Simulation summary

amorphous-phase InGaZnO4, O atom (bonded to 1 In, 1 Ga and 1 Zn; 3.57 Å from the defect) at interstitial H (charge -1; as a hydroxyl; nearest metals Ga at 2.3 Å, Ga at 2.5 Å, Zn at 2.8 Å, In at 2.9 Å and In at 3.0 Å)
functional: r2SCAN meta-GGA
remark: such values missed their lab check; a learned potential made the glass; it may ionize in a larger cell; metals trap two of the electrons, and in HSE06 such forms are almost never as stable as charge +1; includes a lasting rearrangement of the glass
nuclear quadrupole coupling constant C_Q of ¹⁷O: 4.37 MHz
quadrupole asymmetry parameter η: 0.62